Calculated properties

Crystal	Symmetry	Case	Method	Remark	Result
acid dissociation [Hf(HPO4)(H2O)6]²⁺ ⇌ [Hf(HPO4)(OH)(H2O)4]⁺ + H2O + H⁺ in water	-	ligand, in any protonation state: phosphate	PBE0-D3(BJ)/SMD//B3LYP-D4 with 12 explicit outer waters	the same calculation in ωB97M-V/SMD missed its lab check; the method's mean absolute error on like measurements is 2.2 log units	pKa at 25 °C -1.8
ferroelectric Pca2_1 Hf0.5Zr0.5O2(001) film sandwiched between W(110) electrodes under short-circuit conditions	-	8 cation planes thick, ordered alloy, bcc W strained to fit the film, single domain, polarization counted from cubic fluorite, with Ga in place of all the outermost cations and 1/2 O removed for each outermost cation at its top interface	RPBE on r2SCAN+rVV10 geometries	not checked against measurements; an interface reacted; such voltages were far off in lab checks, mostly with the wrong sign	built-in voltage (top electron barrier minus bottom, at zero displacement field) 0.61 V
vitreous MgAl2O4	-	one Kr atom, saddle point at a single cell's diffusion bottleneck, whose center is 0.8 Å from the closest atom of the guest-free glass, closest contact d(Kr–Al) = 2.43 Å	r2SCAN+rVV10	a learned potential made the glass; bonds of the glass change; a lower path may be missing	harmonic wavenumber of the guest with the glass held still (highest mode) 220 cm-1; harmonic wavenumber of the guest with the glass held still (2nd highest mode) 180 cm-1
the aqueous oxidation of the Si-Ge bond of Si(OH)3-Ge(SiH3)3 (a cluster model of SiGe) by H2O2	-	3 further explicit waters, etchant at 1 mol/L, multistep oxidation	LC-ωPBE-D3(BJ)/SMD//B3LYP-D4	this method missed its lab check; ωB97M-V's barriers for Ge and SiGe are far above those from measured etch rates	Gibbs energy barrier at 25 °C (largest rise from the reactants or any minimum reached first) 105.0 kJ/mol; log10 of the Eyring rate per bond in s⁻¹ (25 °C, 1 mol/L of etchant) -5.6
ZrN	Fm-3m	Br migration by the interstitial mechanism, at rest Br takes a site of N and pushes that atom out, under 1 bar of Br2, as if the solution stayed dilute and no compound formed	r2SCAN + harmonic transition-state theory	not checked against measurements; the small cell strains the interstitial, raising its energy; the small cell strains the saddle, raising its energy	log10 of the permeability in atoms/(m s) (100 °C) -141.2; log10 of the permeability in atoms/(m s) (400 °C) -70.6; log10 of the permeability in atoms/(m s) (800 °C) -37.9
Si-terminated Mo3Si(110) surface with one Si atom at 3.2 Å depth replaced by Nb	-	-	rev-vdW-DF2	-	height of Nb above the clean surface's top atoms -3.15 Å; displacement of Nb from the lattice site 0.08 Å; distance from Nb to the nearest Mo 2.69 Å; Bader charge of Nb 0.57 e; largest displacement of a host atom 0.14 Å
(Mg + W)-doped rutile TiO2 (16-f.u. cell, Ti sites substituted with 1 Mg and 1 W)	-	lowest-total-energy arrangement found, relaxed lattice and positions, Fmm2, b ≥ a in ideal rutile axes	DFT (LDA)	the same calculation in r2SCAN+rVV10 missed its lab check; functionals disagree on how polar it is; undoped rutile TiO2 comes out much too soft	soft-mode frequency along a 66 cm-1; soft-mode frequency along b 66 cm-1; soft-mode frequency along c 74 cm-1; soft-mode share of the ionic permittivity along a 0.11; soft-mode share of the ionic permittivity along b 0.11; soft-mode share of the ionic permittivity along c 0.31
hydroxylated wurtzite ZnO(0001), with 5.6 bridging OH per nm²	-	surface O atom (bonded to Zn, and to Ti of the adsorbate; 0.6 Å above the adsorbate-free surface's top heavy atom) beside the adsorbed product of the step O-H* + Ti(OiPr)4 → O-Ti(OiPr)3* + iPrOH, coverage 0.92 per nm²	r2SCAN+rVV10	the slab has an unscreened polarization field; the product may have lower forms	bond length O-Zn 1.92 Å; bond length O-Ti (to the adsorbate) 1.72 Å
SiH2I2 adsorbed on Si-terminated TaSi2(10-12) precovered with 9.2 Cl per nm²	-	1.53 nm² cell	RPBE//rev-vdW-DF2	the same calculation in rev-vdW-DF2 missed its lab check on clean surfaces; the surface itself rearranges; the layer rearranges into a lower form than its reference; it may split as it lands; an adsorbed state may be short-lived; may include a further rebuilding of the surface; the layer is metastable; it binds differently on the clean surface	change in adsorption energy from the clean surface (positive if weaker) 0.12 eV
adsorbate-free Ru(0001)	-	band of the symmetric Ru-C stretch of CH2 bonded to C and two Ru (one mode per cell) at the reacting site after the step Et* → CH2=CH2* + H* (earlier: Et is adsorbed alone), 1.0 nm² surface cell	rev-vdW-DF2	the product may have lower forms	mean length of the stretching bonds 2.221 Å
IGZO	-	recoil event initiated on the oxygen sublattice, layered, Ga/Zn-ordered structure, axes b < a < c, bonded to 3 In and 1 Zn, 182-atom cell at 0 K, kicked about 3° off [010], 43° from pointing at a bonded neighbour, on a line that passes 0.2 Å from the O atom 3.3 Å ahead, one trajectory after a recoil of 14.3 eV	r2SCAN molecular dynamics	may be off, as a trajectory didn't conserve energy well	distance of the struck atom from its site (at 2.57 fs) 0.34 Å; distance of the struck atom from its site (at 4.29 fs) 0.55 Å; distance of the struck atom from its site (at 6.02 fs) 0.76 Å; distance of the struck atom from its site (at 8.77 fs) 1.06 Å; distance of the struck atom from its site (at 12.86 fs) 1.44 Å; distance of the struck atom from its site (at 18.41 fs) 1.91 Å
initially bare α-Al2O3(1-102) slab carrying 4.1 adsorbed HF per nm²	-	1.22 nm² supercell	r2SCAN+rVV10	from a provisional projection	mean ICOHP of the intact back bonds to O before the modification (surface Al bonded to 1 F of the added atoms) -5.00 eV; mean ICOHP of the intact back bonds to O after the modification (surface Al bonded to 1 F of the added atoms) -4.16 eV
amorphous In-Ga-Zn-O (In:Ga:Zn = 2:3:1)	-	O atom (bonded to 1 In and 2 Ga; to 2 In and 2 Ga without the defect; 3.48 Å from the defect) at interstitial H (charge +1; as a hydroxyl; nearest metals Ga at 2.5 Å, In at 2.6 Å, Ga at 2.7 Å, In at 2.9 Å and Ga at 2.9 Å)	LAK on r2SCAN geometries	such values missed their lab check; a learned potential made the glass	quadrupole coupling C_Q of ¹⁷O -2.46 MHz
Ga3AlP4	P-43m	Ce on Al's site, an ordered alloy, in the growth that favours it most, with chemical potentials relative to the elements of -3.47 eV for Ce and -1.4 eV for Al	r2SCAN with HSE06 band edges	not checked against measurements	formation energy with Fermi level at valence band top (charge +1) 2.61 eV; formation energy with Fermi level at valence band top (charge 0) 3.17 eV; formation energy with Fermi level in mid gap 3.17 eV
wurtzite GaN	P63mc	Sc on Ga's site, charge 0, atom: N with 3 Ga at 1.93 to 1.94 Å and 1 Sc at 2.06 Å, 2.1 Å from the defect	r2SCAN ΔSCF	such values missed their lab check	core-level N 1s binding-energy shift (relative to the perfect crystal) -0.40 eV; initial-state part of the N 1s shift (relative to the perfect crystal) -0.45 eV; final-state (screening) part of the N 1s shift (relative to the perfect crystal) 0.05 eV
α-quartz silicon dioxide	-	(V_{O} + Mg_{Si}) complex, net spin moment: 0 μB for charge 0, 1 μB for charge -1, metastable defect configuration for charge -1	DD-r2SCAN	-	transition level above valence band (0/-1) 7.17 eV; transition level below conduction band (0/-1) 3.41 eV
V_O defect in the interface region of a-La2O3 on a-HfO2	-	at a depth of 0.5 Å in amorphous La2O3 from interface 1, with 1 Hf and 3 La nearest neighbors	HISS	one site in one model; a lower structure may be missing; the same calculation in HSE06 missed its lab check	effective correlation energy U (charge +1) 0.39 eV
Ruddlesden-Popper phase Ba4Zr3O10	-	(001) epilayer, biaxial strain 0%, SG I4/mmm, ideal R-P axes, a ≤ b	r2SCAN+rVV10	not checked against measurements	lattice constant a 4.193 Å; lattice constant b 4.193 Å; lattice constant c 30.173 Å; volume per formula unit 265.23 Å³; mean bond angle at the anions that join octahedra 179.2 degrees
amorphous In-Ga-Zn-O (In:Ga:Zn = 3:1:1)	-	In atom (bonded to 6 O; 3.85 Å from the defect) at interstitial H (charge +1; as a hydroxyl; nearest metals Ga at 2.4 Å, In at 2.6 Å, In at 2.7 Å, Zn at 2.8 Å and In at 3.0 Å)	HSE06 on r2SCAN geometries	such values missed their lab check, which had only other elements; a learned potential made the glass	quadrupole coupling C_Q of ¹¹⁵In 281 MHz
uncoated NiAl(110) substrate	-	ordered monolayer of the phosphonic acid C11H26NO3P (R-PO(OH)2 → RPO3H* + ½ H2, R = 11-aminoundecyl), surface density 3.46 molecules per nm², 2 in each cell	r2SCAN+rVV10 on rev-vdW-DF2 geometries	this kind of calculation missed its lab check; such changes were mostly too negative	change in work function on coating -1.97 eV
ordered Hf0.5Zr0.5O2	Pc	(V_{O} + Y_{Zr}) complex, O site, 1 Hf + 2 Zr neighbours at a mean 2.11 Å, net moment 1 μB at charge 0 and 0 μB at charge -1, metastable form at charge -1	HISS	the pair isn't bound at some charges; such values missed their lab check	vertical emission energy if radiative (electron capture at charge 0) 0.45 eV; vertical photoionization energy (electron release from charge -1) 2.37 eV
adsorbate-free VN(100)	-	removal of one surface atom as V(g), 0.67 nm² supercell	rev-vdW-DF2//r2SCAN+rVV10	not checked against measurements; an upper bound; its electronic state is in doubt	removal energy (at the easiest site found, with any ligands taken from the surface) 8.02 eV
hafnium orthosilicate	I41/amd	Mn_{i} defect	DFT (r2SCAN)	-	distance from the Mn atom to its nearest neighbour, O (charge +4) 1.86 Å; distance from the Mn atom to its nearest neighbour, O (charge +3) 1.84 Å; distance from the Mn atom to its nearest neighbour, O (charge +2) 1.96 Å; distance from the Mn atom to its nearest neighbour, O (charge +1) 2.00 Å; distance from the Mn atom to its nearest neighbour, O (charge 0) 2.01 Å; distance from the Mn atom to its nearest neighbour, O (charge -1) 1.97 Å
Ge on Si's site with added H near the interface of nitrided SiO2 on the polar faces of 4H-SiC	-	3.2 Å into the 4H-SiC from interface 1, the Si face, (0001), of 4H-SiC against nitrided SiO2	HISS	one site in one model; not checked against measurements	binding energy (positive if bound) relative to a free H atom (charge 0 before and after) -0.17 eV; binding energy (positive if bound) relative to a free H atom (Fermi level at the VBM of 4H-SiC) 2.42 eV; binding energy (positive if bound) relative to a free H atom (Fermi level at mid-gap of 4H-SiC) 0.58 eV; binding energy (positive if bound) relative to a free H atom (Fermi level at the CBM of 4H-SiC) 1.24 eV